DFT results

amorphous In-Zn oxide (In:Zn = 5:1), In atom (bonded to 6 O; 3.64 Å from the defect) at two interstitial H from a split H2 (charge 0; as one H on metal and a hydroxyl; the metals nearest to either H are In at 1.8 Å, Zn at 2.3 Å, Zn at 2.4 Å, In at 2.8 Å and In at 2.8 Å) by HSE06 on r²SCAN geometries (remark: such values missed their lab check, which had only other elements; a learned potential made the glass) → indium-115 quadrupolar coupling C_Q 122 MHz
amorphous InZnO_x (In/Zn = 2/1), In atom (bonded to 6 O at 2.08 to 2.51 Å), quenched structure 6, no defects by LAK on r²SCAN geometries (remark: such values missed their lab check, which had only other elements; a learned potential made the glass) → indium-115 quadrupolar coupling C_Q -305 MHz